compound & symmetry & system & lab value & method & remark & result \\
\hline
Ru3Ni & P-6m2 & neutral Ru on the Ni site, under +1% of biaxial strain in the (0001) plane, 36-atom cell, Ru-rich & - & PBE & - & defect formation energy 0.1 eV \\
Li3Ag & Fm-3m & neutral Li-on-Ag antisite, 32-atom cell, Li-rich & - & WC & doubtful: it includes the strain energy of another functional's geometry & defect formation energy 0.1 eV \\
TiO2(B) & C2/m & (100) surface, 11.7 Å film & TiO2 (rutile, P42/mnm): mean surface energy 2.2 J/m² (calorimetry) & LDA & doubtful: it includes the strain energy of another functional's geometry & surface energy per unit area 1.0 J m-2 \\
ordered Ge0.25Si0.75 & P-4m2 & neutral O interstitial, 32-atom cell, Ge-rich & - & MACE-MPA-0 (machine-learned potential) & doubtful & defect formation energy -2.6 eV \\
Sc3AlIn2N6 & P31m & neutral N interstitial, 36-atom cell & - & PBEsol & - & total magnetic moment per cell 1 μ_B; maximum local spin moment 0.195 μ_B \\
KLi2PS4 & I-42m & (100) surface, 13.0 Å film & - & GLLB-SC & - & calculated band gap 4.5 eV \\
Fe2Pt3Ni & P2/m & - & - & EAM (force field) & without LO-TO splitting & highest phonon wavenumber at q = 0 (without LO–TO splitting) 238 cm-1 \\
silicon (Si) & - & (001) surface plane, 10.9 Å film, hydrogen-capped & - & PBEsol & - & EA 3.9 eV \\
CoPd3N & P4/mmm & - & - & PBE & - & N(E) within ~0.4 eV of E_F 1.165 states/eV per atom; spin polarization around the Fermi energy -27.39 %; maximum local spin moment 1.224 μ_B \\
BiVP2Br2 & Pm & two-dimensional (2D) nanosheet, 1 layer & - & LDA & doubtful & N(E) within ~0.2 eV of E_F 0.342 states/eV per atom \\
MnP-type palladium monosilicide & - & (010) surface plane, 5.2 Å film & - & PBE & - & N(E) within ~0.2 eV of E_F 0.390 states/eV per atom \\
Nb2CO & P-6m2 & (11-20) surface, 4.5 Å film & - & PBE & - & electron work function 3.7 eV \\
In3Al2As5 & R3m & - & - & PET-MAD-S 1.6 (machine-learned potential) & - & volume per atom 26 Å³/atom \\
Ga2Al4PAs5 & P3m1 & Be incorporated on the Al sublattice (site 1 of 4), 25% Be & - & HSE06 & - & calculated energy of the lowest unoccupied state relative to the highest occupied state 0.000 eV \\
Al5BP6 & Cm & neutral Al interstitial, 36-atom cell & - & r2SCAN0 & - & calculated largest E_g near the Fermi energy 0.788 eV; calculated energy of the lowest unoccupied state relative to the highest occupied state 0.000 eV \\
NaCl-type scandium monocarbide & - & - & - & PET-OMAD-S (machine-learned potential) & - & volume per atom 12 Å³/atom \\
TaW2Si6 & C2/m & (100) surface, 11.9 Å film & - & r²SCAN & - & mean nearest-neighbour (NN) spacing 2.562 Å; z_max − z_min of the slab's atomic positions 10.31 Å; shortest nearest-neighbor distance 2.505 Å \\
zinc metasilicate (ZnSiO3) & C2/m & (100) surface plane, 5.9 Å film & - & PBE & - & valence band maximum below the vacuum level 7.1 eV \\
Sc3Pb & I4/mmm & - & - & BLYP & - & calculated band gap 0.0 eV \\
SnMoS4 & Cm & two-dimensional (2D) nanosheet, 1 layer & - & PBE+D3(BJ) & - & mean nearest-neighbour (NN) spacing 2.452 Å; thickness between the outermost atoms 3.138 Å; a-axis lattice constant 3.298 Å; lattice parameter b 6.221 Å \\
Re2N & P63/mmc & - & Re2N (phase not stated): formation enthalpy 1 kcal/mol, or 0.0145 eV/atom (298 K) & PBEsol & - & heat of formation -0.1 eV per atom \\
MoSn2 & P6222 & (0001) surface, 7.4 Å film & - & SCAN & doubtful: it includes the strain energy of another functional's geometry & surface energy per unit area 1.2 J m-2 \\
ruthenium metal (Ru) & - & (0001) surface plane, 8.6 Å film & work function 5.52 eV (single crystal, (0001) face, photoemission) & LDA & - & electron work function 5.1 eV \\
ferric oxychloride (FeOCl) & Pmmn & two-dimensional (2D) nanosheet, 1 layer & - & LDA+U & not the ground state & valence band maximum below the vacuum level 7.2 eV \\
AlPS4 & P-42c & Sn substituting for Al, 1 in 4 & - & PBEsol+D3(BJ) & - & total magnetic moment per cell 0.976 μ_B; maximum local spin moment 0.153 μ_B \\
Fe4Ni & I4/mmm & (001) surface plane, 14.2 Å film & - & PBE & - & mean nearest-neighbour (NN) spacing 2.443 Å; z_max − z_min of the slab's atomic positions 12.64 Å; shortest nearest-neighbor distance 2.413 Å \\
CdGeP2 & R3m & (11-20) surface, 8.0 Å film & CdGeP2 (chalcopyrite, I-42d): electron affinity 3.98 eV & PBEsol & - & EA 4.7 eV \\
ordered In0.5Ga0.5S & P-3m1 & neutral Ga on the In site, under +0.75% of biaxial strain in the (0001) plane, 32-atom cell, from the pure elements & - & PBE+D4 & doubtful: it includes the strain energy of another functional's geometry & defect formation energy -0.3 eV \\
ordered Sn0.5Ge0.5O2 & P-421m & (100) surface plane, 6.9 Å film & - & PBE0@PBE & - & calculated band gap 4.1 eV \\
MnInAlO4 & Imma & neutral O interstitial, 28-atom cell & - & PBEsol & not the ground state & total magnetic moment per cell 20 μ_B; maximum local spin moment 4.414 μ_B \\
Cd4SeS3 & P-43m & - & - & PBE+D3 & - & G_H 15.19 GPa; Young's modulus E in the Hill approximation 41.87 GPa; mixing energy relative to CdSe and CdS in the F-43m structure 4.719 meV/atom; isotropic Poisson ratio (VRH) 0.378; isotropic aggregate V_P 3.955 km/s; transverse acoustic velocity v_T in polycrystalline form 1.752 km/s \\
β-MgPd3 & - & Ce incorporated on the Mg sublattice, 11.1% Ce & - & r2SCAN+SOC & - & N(E) within ~0.4 eV of E_F 0.760 states/eV per atom \\